Calculations on face-centered cubic gold (+1% uniaxial strain along [110]) with vdW-DF3-opt2 yield a mean density of states in a window of roughly ±0.2 eV centred on E_F of 0.285 states/eV per atom, a ⟨v_F⟩ of 13.47 10⁵ m/s, a strain-induced change in total energy of 0.296 meV atom⁻¹ and a uniaxial stress (tension positive) of 0.645 GPa. Calculations on CaAlSnGe2 (Cm) with hybrid DFT (HSE06) yield a mean density of states in a window of roughly ±0.4 eV centred on E_F of 0.200 states/eV per atom. With DFT (PBEsol), we obtain for GeSn9 (R3m) (+1.5% biaxial strain in the (0001) plane) a lowest zone-centre optic mode frequency (negative when imaginary) of 25.32 cm⁻¹. With DFT (PBEsol), we obtain for Co4NiPdY6 (I4/mmm) a V/N of 18.5 Å3/atom.